Calculated properties

B3LYP-D4/C-PCM run on the first intermediate in the aqueous cleavage of the Si-O bond of Si(OH)2F-OSiH3 (a cluster model of SiO2) by H3PO4, 2 further explicit waters, etchant at 1 mol/L, associative path; at this point: adduct finished: Si-O distance (bond to the leaving group) = 1.647 Å
B3LYP-D4/C-PCM run on the third transition state in the aqueous cleavage of the Si-O bond of Si(OSi(OH)3)F2-OSi(OH)3 (a cluster model of SiO2) by water (helped by H3PO4), 3 further explicit waters, etchant at 1 mol/L, associative path; at this point: H transfer finished: Si-O distance (bond to the leaving group) = 1.847 Å, magnitude of the imaginary frequency = 622 cm-1
B3LYP-D4/C-PCM run on first intermediate in the aqueous cleavage of the Si-O bond of Si(OH)3-OSi(CH3)3 (a cluster model of a silylated oxide or low-k film) by water (helped by H3PO4), 3 further explicit waters, etchant at 1 mol/L, associative path; at this point: adduct finished: Si-O distance (bond to the leaving group) = 1.662 Å
ωB97X-D3(BJ) run on the gas-phase protolysis SiCl2(OCH3)2 + CH3OH → SiCl(OCH3)3 + HCl finished: Si-O distance (new bond in the first product) = 1.62 Å, Si-O Mayer bond order (new bond in the first product) = 1.25, Hirshfeld charge on the Si in the first product = 0.51 e, H-Cl distance (new bond in the second product) = 1.28 Å, H-Cl Mayer bond order (new bond in the second product) = 0.99
B3LYP-D4/C-PCM run on intermediate 3 for the HF2⁻-mediated scission of the Si–O bond in SiF3–OSi(OH)3 (model cluster for SiO2) in water, 1 further explicit water, etchant at 1 mol/L, associative path; at this point: adduct finished: Si-O distance (bond to the leaving group) = 1.952 Å
B3LYP-D4/C-PCM run on the first transition state in the aqueous cleavage of the Si-O bond of SiF3-OTi(OH)3 (a cluster model of a silicate of Ti) by OH⁻, 3 further explicit waters, etchant at 1 mol/L, associative path; at this point: Si-O forms and H transfer finished: Si-O distance (bond to the leaving group) = 1.625 Å, magnitude of the imaginary frequency = 664 cm-1, Si-O distance (forming bond) = 1.884 Å, angle between the forming bond and the bond to the leaving group = 90 degrees
ωB97X-D3(BJ) run on transition state of the gas-phase ligand exchange MoO2(acac)2 + SiH3N(CH3)2 → MoO2(N(CH3)2)(acac) + SiH3OC(CH3)(CHC(CH3)(O)), singlet path, step 1 of 2; acac: acetylacetonate finished: Si-O distance (bond that the reaction forms) = 2.11 Å, Si-O Mayer bond order (bond that the reaction forms) = 0.31
B3LYP-D4/C-PCM run on first-formed intermediate in the aqueous reaction of H3PO4 with the SiO2 model cluster SiF3-OSi(OH)3 that cleaves the silicon–oxygen bond, no further explicit waters, etchant at 1 mol/L, associative path; at this point: adduct finished: Si-O distance (bond to the leaving group) = 1.634 Å